Simulation summary

Crystal  Symmetry  System  Theory  Remark  Result
monoclinic Hf3S6Sc(10-1) surface  C2/m, #12  outermost layer Hf3S6Sc, subsurface Hf3S6Sc  DFT (r2SCAN)  -  vacuum work function 3.90 eV
β-gallium(III) oxide  -  germanium-chlorine pair (Ge_Ga–Cl_O)  DFT (r2SCAN)  -  binding energy E_b (positive if bound) for Cl_O• + Ge_Ga• -> (Cl_O-Ge_Ga)•• -0.84 eV
triclinic CuO7Rb4Si2(01-1) surface  P-1, #2  outermost layer O, subsurface Rb, from the bulk band edges  DFT (r2SCAN)  -  E_vac − E_CBM 2.17 eV
monazite-type bismuth(III) phosphate  -  lithium interstitial (Li_i), defect formation energy minimized over growth conditions  r2SCAN with HSE06 band edges  further charges may be stable  defect formation energy with E_F halfway between the VBM and CBM 0.25 eV
rhombohedral GaGeS  R-3m, #166  -  r2SCAN+rVV10  -  lattice strain on going from bulk to free-standing monolayer 0.0 %; interlayer d-spacing of the bulk 10.82 angstrom; minimum interlayer atom–atom distance 3.81 angstrom
tetragonal stannous oxide  -  interstitial hydrogen diffusion, q=+1  DFT (r2SCAN)  this method missed its lab check  diffusion barrier in the (0 0 1) plane 0.40 eV
monoclinic Cr3MnZr2(110) surface  C2/m, #12  outermost layer Cr2Mn, subsurface Zr  DFT (r2SCAN)  -  vacuum work function 4.42 eV
triclinic C10H8CoN6O4S2(111) surface  P-1, #2  outermost layer H, subsurface CHO, CN (out of CHN) and CHN, from the bulk band edges  r2SCAN+rVV10  -  IP 4.55 eV
zinc-blende cadmium telluride  F-43m, #216  vacancy-phosphorus pair (V_Te–P_Te)  hybrid DFT (HSE06)  the host may rearrange around P_Te–v_Te(-1)  binding energy E_b (positive if bound) for Fermi energy at the conduction band edge 0.19 eV
triclinic Lu2Ge2O7 (lutetium pyrogermanate)  P-1, #2  aluminum-on-germanium substitution (Al_Ge), 2i site at (0.3, 0.33, 0.73)  r2SCAN with HSE06 band edges  further charges may be stable  no. of unpaired e⁻ (charge 0) 1; no. of unpaired e⁻ (charge -1) 0.00
beta-strontium cyanamide  -  native strontium interstitial (Sr_i)  hybrid DFT (HSE06)  further charges may be stable  (+2/+1) CTL above the VBM 2.32 eV; (+2/+1) CTL below the CBM 2.07 eV; (+1/0) CTL above the VBM 3.64 eV; (+1/0) CTL below the CBM 0.74 eV
trigonal CSe2Ta2  P-3m1, #164  -  r2SCAN+rVV10  -  d_NN(Ta–C) 2.23 angstrom; d_NN(Ta–Se) 2.61 angstrom